DFT results

Task: estimate the hybrid DFT (HSE06) result for calcite (CaCO3).
Answer: bulk modulus B 79 GPa
In the lab, it shows a bulk modulus of 71 GPa (calcite).